DFT results

monoclinic Y₄SbAsSe₂ [No. 10], substitutional Ge on the As site (GeAs), 1 out of 4
functional: HSE
energy of substitution: 1.13 eV

hexagonal LaAu₅ [No. 191], substitutional Sc on the La site (ScLa), 1 out of 6
functional: r2SCAN+SOC
remark: doubtful: it includes the strain energy of another functional's geometry
energy of substitution: 1.37 eV

Ti2Ge [I4/mcm], Al substituting for Ge, 1 in 8
functional: GGA-PBEsol
energy of substitution: 1.26 eV

Sr2Pd4CuSi3 [P-4m2], Sb substituting for Si (4-fold site), 1 in 12
functional: PET-OMat-S (machine-learned potential)
energy of substitution: -0.37 eV

trigonal Ge₂As₂Te₅ [No. 164], substitutional Sn on the Ge site (SnGe), 1 out of 8
functional: r2SCAN+rVV10
energy of substitution: -0.35 eV

orthorhombic WGeSi [No. 42], substitutional As on the Si site (AsSi) (site 2 of 3), 1 out of 12
functional: LDA
remark: doubtful: it includes the strain energy of another functional's geometry
energy of substitution: 0.90 eV

rhombohedral YTaN₂ [No. 166], substitutional La on the Y site (LaY), 1 out of 7
functional: SevenNet-0 (machine-learned potential)
energy of substitution: 0.89 eV

orthorhombic Ca₂TiNi₃As₄ [No. 21], substitutional P on the As site (PAs) (site 2 of 3), 1 out of 12
functional: SevenNet-l3i5 (machine-learned potential)
energy of substitution: -0.41 eV

VRh3 [Pm-3m], Y substituting for V, 1 in 8
functional: HSE
energy of substitution: -0.28 eV

tetragonal V₃Pd₂ [No. 139], substitutional Ta on the vanadium site (Ta_V) (13-fold site), 1 out of 15
functional: GGA-PBEsol
energy of substitution: -0.01 eV

hexagonal Ag₂Sn [No. 189], substitutional Pb on the Ag site (PbAg) (13-fold site), 1 out of 18
functional: SevenNet-l3i5 (machine-learned potential)
energy of substitution: 0.37 eV

ilmenite-type LiNbO₃ [No. 148], substitutional Y on the Nb site (YNb), 1 out of 8
functional: r2SCAN+D3(BJ)-ATM
remark: doubtful: it includes the strain energy of another functional's geometry
energy of substitution: 3.22 eV

trigonal Pd₂BiTe₃ [No. 164], substitutional Se on the Te site (SeTe), 1 out of 18
functional: GGA-PBEsol
energy of substitution: 0.09 eV

trigonal IrSn [No. 164], substitutional Lu on the Sn site (LuSn), 1 out of 18
functional: PET-OMat-S (machine-learned potential)
energy of substitution: -0.92 eV

Mg3Sc2Au2Zn [P-4m2], Hg substituting for Zn, 1 in 4
functional: r²SCAN
energy of substitution: -0.12 eV

SrCa2Ga2 [I4/mmm], La substituting for Sr, 1 in 5
functional: r2SCAN+SOC
energy of substitution: -0.12 eV